First-principles data

## a-SiO$_{2}$ with a surface OH coverage of 4.1 per nm², reaction O-H* + GeCl4 → O-GeCl3* + HCl, 1.45 nm² periodic slab, gas held at 10 Pa
transition-state theory on rev-vdW-DF2//r2SCAN+rVV10 results
remark: not checked against measurements; one patch of a glass that a learned potential made; the slab has a lower form
Arrhenius activation energy of desorption of the gaseous product (250 °C): 0.24 eV
log10 of the rate constant of desorption of the gaseous product in s⁻¹ (250 °C): 12.9